tetragonal magnesium dicarbide (MgC₂) (P4₂/mnm), inner-shell 2p electrons of Mg atoms, reference: magnesium, in space group 194; DFT-r2SCAN; BE relative to the VBM 48.86 eV; chemical shift of the core level -0.64 eV; initial-state CLS -2.64 eV; final-state relaxation component of ΔBE 2.00 eV
stannite Cu2CdSnS4 (I-42m), S 2p core level, reference: 2H-TaS2, in space group 194; DFT-r2SCAN; BE relative to the VBM 162.03 eV; chemical shift of the core level 1.22 eV; initial-state CLS 0.91 eV; final-state relaxation component of ΔBE 0.31 eV
sodalite-type C4A3, inner-shell 2p electrons of Ca atoms, reference: calcium, in space group 225; DFT-r2SCAN; BE relative to the VBM 344.13 eV; chemical shift of the core level -2.07 eV; initial-state CLS -5.16 eV; final-state relaxation component of ΔBE 3.09 eV
Cu2Ga2SeS3 (C2), Ga 2p3/2 core level; DFT-HSE06; BE relative to the VBM 1114.29 eV
pyrochlore Lu₂Ru₂O₇, inner-shell 1s electrons of O atoms; DFT-HSE06; BE relative to the VBM 527.82 eV
tetragonal Cu₂CdSnTe₄ (I4̄2m), inner-shell 3d5/2 electrons of Te atoms; DFT-HSE06; BE relative to the VBM 569.55 eV
orthorhombic dicalcium ruthenate (Ca₂RuO₄) (Pbca), inner-shell 3d5/2 electrons of Ru atoms; DFT-HSE06; BE relative to the VBM 279.64 eV
orthorhombic perovskite YGaO₃, inner-shell 1s electrons of O atoms, reference: IrO2, in space group 136; DFT-r2SCAN; BE relative to the VBM 527.77 eV; chemical shift of the core level -2.23 eV; initial-state CLS -3.92 eV; final-state relaxation component of ΔBE 1.69 eV
ottemannite ditin trisulfide, inner-shell 3d electrons of Sn atoms, reference: white tin, in space group 141; DFT-r2SCAN; BE relative to the VBM 485.76 eV; chemical shift of the core level 0.86 eV; initial-state CLS -0.09 eV; final-state relaxation component of ΔBE 0.95 eV
rock-salt cadmium(II) sulfide (Fm3̄m), inner-shell 3d electrons of Cd atoms, reference: cadmium, in space group 194; DFT-r2SCAN; BE relative to the VBM 404.17 eV; chemical shift of the core level -1.03 eV; initial-state CLS -2.06 eV; final-state relaxation component of ΔBE 1.02 eV
Ag4HgGe2S7 (Cc), S 2p3/2 core level; DFT-HSE06; BE relative to the VBM 160.75 eV
Ruddlesden-Popper dibarium stannate, inner-shell 3d5/2 electrons of Ba atoms; DFT-HSE06; BE relative to the VBM 773.17 eV